According to RPBE, Pr3CuSi2 (space group Pnma) (compare: elements) (remark: 4f moments left out) has a largest moment on an atom in RPBE of 0.20 μB.